Task: estimate the DFT-PBEsol result for ScZr4Co5 (space group P4/mmm).
Answer: single-crystal elastic constant C13 107.6 GPa, single-crystal elastic constant C33 185.8 GPa, single-crystal elastic constant C44 43.87 GPa, largest atomic spin magnetic moment 0.869 μ_B, Poisson's ratio (Hill) 0.352 and polycrystalline longitudinal sound velocity 5.068 km s⁻¹

Q: What does DFT-PBEsol give for the Al1 In1 Te2 (11-20) surface (space group R3m, no. 160) (t_film = 6.1 Å)?
A: The E_vac − E_CBM is 4.2 eV.

Q: What does r2SCAN+SOC give for Au1 H3 Ti3 (space group Pm-3n, no. 223)?
A: The N(E) within ~0.4 eV of EF is 0.464 states/eV per atom.

Task: estimate the DFT-PBEsol result for the Ir1 Ru1 Si2 Sr1 (100) surface (space group I-4m2, no. 119) (t_film = 6.2 Å).
Answer: WF 4.0 eV

Q: What does DFT (LDA) give for a P-on-Se substitution (P(Se)) in Cd2 Se1 Te2 Zn1 (space group Cm, no. 8) (1/6 substitution) (remark: doubtful: it includes the strain energy of another functional's geometry)?
A: The substitution energy is 1.6 eV.

Task: estimate the DFT-HSE06 result for Cd4 S1 Se2 Te1 (space group R3m, no. 160).
Answer: calculated largest energy gap near the Fermi level 0.839 eV and calculated electronic gap between occupied and empty levels 0.839 eV

Task: estimate the DFT-PBEsol result for a neutral Nb monovacancy (V(Nb)) in Al3 Nb2 Rh1 (space group P6_3/mmc, no. 194) (calculated in a cell of 36 atoms).
Answer: N(E) within ~0.4 eV of EF 0.601 states/eV per atom

Task: estimate the r2SCAN+D3(BJ)-ATM result for the Br6 Hg3 Se2 Zr1 (001) surface (space group P2_1/c, no. 14) (t_film = 20.3 Å).
Answer: E_vac − E_CBM 4.6 eV

Task: estimate the DFT-HSE06 result for a neutral Si monovacancy (V(Si)) in Pd5 Si2 Y2 (space group P4/mmm, no. 123) (calculated in a cell of 36 atoms).
Answer: N(E) within ~0.4 eV of EF 0.284 states/eV per atom

Q: What does DFT-r2SCAN give for the orthorhombic perovskite YScO3 (001) surface (t_film = 8.1 Å)?
A: The surface formation energy is 1.6 J m⁻².

Q: What does DFT-r2SCAN give for a neutral Li monovacancy (V(Li)) in H6 Li1 Na2 Rh1 (space group Fm-3m, no. 225) (calculated in a cell of 40 atoms)?
A: The average outward relaxation of the first-neighbor shell around the defect is -0.001 Å and the maximum host-atom displacement is 0.048 Å.

Task: estimate the DFT-HSE06 result for a Pb-on-Sn substitution (Pb(Sn)) in As4 Cd1 Ga2 Sn1 (space group I-42m, no. 121) (1/5 substitution).
Answer: calculated largest energy gap near the Fermi level 0.460 eV and calculated electronic gap between occupied and empty levels 0.460 eV

Task: estimate the DFT-r2SCAN result for Al2 Co1 S4 (space group I4_1/amd, no. 141) (remark: not the ground state).
Answer: cell parameter a 7.051 Å and lattice constant c 9.965 Å

Q: What does DFT-PBEsol give for Ta5W4Ru (space group P4/mmm)?
A: The lowest Γ-point phonon frequency excluding acoustic modes (imaginary reported as negative) is 45.59 1/cm.

Q: What does HSE12+SOC give for N2 Nb1 O1 Y1 (space group Pmc2_1, no. 26) (remark: doubtful)?
A: The conduction-band effective mass is 1.02 m0.

Q: What does GAM give for a neutral Si monovacancy (V(Si)) (next to 4 Si) in Ge1 Si2 (space group P6_3/mmc, no. 194) (36-atom cell, Si-rich growth conditions) (remark: doubtful: it includes the strain energy of another functional's geometry)?
A: The formation energy is 3.8 eV.